Calculated properties

Compound & Space group & Theory & Volume [Å³ per atom] \\
\hline
As$_2$Te$_2$Se & #14 & r2SCAN+rVV10 & 29 \\
LiCrTe$_2$ & #187 & r²SCAN & 24 \\